Calculations on tetragonal Sr2BaCd [P4mm, no. 99] with SevenNet-0 (machine-learned potential) yield a B0 of 15 GPa.

With HISS, we obtain for tetragonal CsMg4PAs2 [P4/mmm, no. 123] a B0 of 30 GPa.

With HSE06, we obtain for tetragonal AuZn2AlTe4 [I-42m, no. 121] a B0 of 51 GPa.

With PBEsol, we obtain for half-Heusler HfIrSb a B0 of 172 GPa.

Calculations on tetragonal Pd5Ni [P4/mmm, no. 123] with BEEF-vdW yield a B0 of 147 GPa.

Calculations on orthorhombic BaCa3Te4 [Cmmm, no. 65] with PBEsol yield a B0 of 38 GPa.

With HSE06, we obtain for orthorhombic Zr2ZnIn [Pmmm, no. 47] a B0 of 102 GPa.

With PBEsol, we obtain for CdB2TiO6 [R-3] a B0 of 150 GPa.